{"compound": "Mo3Ge2Si4", "space_group": "No. 12", "system": "(001) face, 6.2 Å film", "method": "PBE", "calculated Eg [eV]": 0.0}